Computed values

Crystal & Symmetry & Case & Theory & Remark & Principal component of A(¹⁷O) with the smallest absolute value [MHz] & ¹⁷O HFC principal value A_ii (second largest in magnitude) [MHz] & ¹⁷O HFC principal value A_ii (greatest in magnitude) [MHz] & Core contribution to the ¹⁷O Fermi contact term [MHz] \\
\hline
β-gallium oxide & No. 12 & substitutional Ni on the Ga site, charge 0, spin 1/2, on the Ga site with 6 O at a mean 2.00 Å, about C1 symmetry, nucleus: O with 3 Ga at 1.88 to 2.13 Å and 1 Ni at 1.89 Å, 1.89 Å from the atom with the most spin & DFT-HSE06 & - & 1.60 & -9.50 & -9.60 & -4.52 \\
low quartz (silica) & - & complex formed by substitutional Al on the Si site and F in an interstitial position, charge +1, spin 1/2, about C1 symmetry, nucleus: O with 1 Si at 1.62 Å and 1 Al at 1.69 Å, 2.63 Å from the atom with the most spin & DFT-HSE06 & a lower, rearranged state exists; HSE06, which gave the structure, may spread the hole too far & 28.7 & 29.4 & -111 & 39.3 \\